formula; space group; system; functional; remark; result; lab value
ScTi5Co6; C2/m, No. 12; Hf_Ti defect (site 2 of 3), sublattice concentration 1/10; r2SCAN; -; "cell parameter a 7.428 Å; cell length b 12.86 Å; length of lattice vector c 4.284 Å; mean dopant–neighbour distance over the 8 closest atoms 2.653 Å; lattice volume change on a per-atom basis 1.669 %"; -
HfZrSeTe3; Cm; I substituting for Te (site 2 of 3), 1 in 18; r²SCAN+D3(BJ); -; "cell parameter a 15.01 Å; cell length b 3.931 Å; length of lattice vector c 6.790 Å; mean dopant–neighbour distance over the 3 closest atoms 3.011 Å; lattice volume change on a per-atom basis 0.297 %"; -
Ga3AlPSb3; Amm2, No. 38; Si_Sb defect (next to 4 Ga), sublattice concentration 1/12; r2SCAN; -; "cell parameter a 4.172 Å; cell length b 8.401 Å; length of lattice vector c 11.92 Å; mean dopant–neighbour distance over the 4 closest atoms 2.403 Å; lattice volume change on a per-atom basis -1.858 %"; -
SrGa2B2O7; R32, No. 155; -; r2SCAN; -; "cell parameter a 4.939 Å; length of lattice vector c 24.95 Å"; -
Ba2MgTeO6; Fm-3m, No. 225; -; r2SCAN; -; cell parameter a 8.138 Å; -
Sr2MnTeO6; I4/m, No. 87; -; r2SCAN; not the ground state; "cell parameter a 5.642 Å; length of lattice vector c 8.143 Å; crystal density 5.814 g/cm³; nearest-neighbor distance averaged over all atoms 2.087 Å; minimum interatomic distance 1.931 Å"; -
ZnN2F2; C2/m, No. 12; Ga_Zn defect, sublattice concentration 1/7; r²SCAN+D3(BJ); -; "cell parameter a 5.517 Å; cell length b 3.187 Å; length of lattice vector c 8.118 Å; mean dopant–neighbour distance over the 6 closest atoms 1.946 Å; lattice volume change on a per-atom basis 3.532 %"; -
ScAlO3 perovskite; Pnma; As substituting for Al, 1 in 8; HSE06; -; "cell parameter a 5.258 Å; cell length b 7.328 Å; length of lattice vector c 4.957 Å; mean dopant–neighbour distance over the 6 closest atoms 2.067 Å; lattice volume change on a per-atom basis 3.259 %"; -
Ga3AlP2As2; Amm2; Si substituting for Al, 1 in 4; r2SCAN; -; "cell parameter a 3.968 Å; cell length b 7.822 Å; length of lattice vector c 11.03 Å; mean dopant–neighbour distance over the 4 closest atoms 2.345 Å; lattice volume change on a per-atom basis -0.568 %"; -
Sc3Fe7Ga2; C2/m, No. 12; -; r2SCAN; -; "cell parameter a 8.728 Å; cell length b 5.039 Å; length of lattice vector c 8.505 Å"; -
In3Ga2AsSb4; C2; Cd substituting for Ga (site 2 of 2), 1 in 6; r2SCAN; -; "cell parameter a 6.296 Å; cell length b 31.74 Å; length of lattice vector c 4.465 Å; mean dopant–neighbour distance over the 4 closest atoms 2.788 Å; lattice volume change on a per-atom basis 0.843 %"; -
SrZn3Ga9; C2/m; -; PBEsol; -; "cell parameter a 5.105 Å; cell length b 14.90 Å; length of lattice vector c 6.701 Å; angle between the a and c axes of the conventional cell 112.0 deg"; -
Hf2MnNi9; P4/mmm, No. 123; -; PBEsol; -; "cell parameter a 3.638 Å; length of lattice vector c 10.80 Å"; -
Ti2Rh2CoCuAl2; P-4m2, No. 115; Ge_Al defect, sublattice concentration 1/8; PBEsol; -; "cell parameter a 4.222 Å; length of lattice vector c 5.990 Å; mean dopant–neighbour distance over the 8 closest atoms 2.598 Å; lattice volume change on a per-atom basis 0.068 %"; -
SrYZn2Ga2; C2/m, No. 12; La_Sr defect, sublattice concentration 1/4; r2SCAN; -; "cell parameter a 7.696 Å; cell length b 4.442 Å; length of lattice vector c 7.773 Å; mean dopant–neighbour distance over the 14 closest atoms 3.469 Å; lattice volume change on a per-atom basis -0.997 %"; -
In5Al2Sb7; P1, No. 1; -; r2SCAN; -; "cell parameter a 4.557 Å; cell length b 4.558 Å; length of lattice vector c 26.19 Å"; -
WPtAu; P4/nmm; -; r2SCAN; -; "cell parameter a 2.793 Å; length of lattice vector c 12.49 Å; crystal density 19.63 g/cm³; nearest-neighbor distance averaged over all atoms 2.737 Å; average distance between Au and its 12 nearest neighbours 2.908 Å"; -
GaSe2; P-1; -; HSE06+D3; -; "cell parameter a 3.856 Å; cell length b 5.550 Å; length of lattice vector c 7.854 Å; crystal density 4.681 g/cm³; nearest-neighbor distance averaged over all atoms 2.378 Å; average interlayer spacing 5.371 Å"; -
cuprous oxide (Cu2O); Pn-3m, No. 224; Ge_Cu defect, 12.5% Ge-doped; r2SCAN; -; "cell parameter a 4.343 Å; mean dopant–neighbour distance over the 2 closest atoms 2.088 Å; lattice volume change on a per-atom basis 1.273 %"; -
V6AlGe; Pm-3, No. 200; -; r2SCAN; -; cell parameter a 4.759 Å; -
anti-bixbyite zinc nitride; -; Cu_Zn defect, sublattice concentration 1/24; r2SCAN; -; "cell parameter a 9.715 Å; lattice volume change on a per-atom basis -0.023 %"; -
AlB2-type NbB2; P6/mmm; -; PBEsol; -; "cell parameter a 3.094 Å; length of lattice vector c 3.290 Å"; a = 3.086, c = 3.318 Å (AlB2 type)
Ti3Nb2Ru6Al; Pmm2, No. 25; Ta_Ti defect (next to 8 Ru), sublattice concentration 1/6; r2SCAN; -; "cell parameter a 3.100 Å; cell length b 6.176 Å; length of lattice vector c 9.273 Å; mean dopant–neighbour distance over the 8 closest atoms 2.683 Å; lattice volume change on a per-atom basis 0.726 %"; -
Ag2CdSiSeTe3; Cm; -; HSE06; -; "cell parameter a 8.695 Å; cell length b 8.809 Å; length of lattice vector c 7.603 Å; crystal density 5.634 g/cm³; nearest-neighbor distance averaged over all atoms 2.532 Å; average distance between Cd and its 4 nearest neighbours 2.838 Å"; -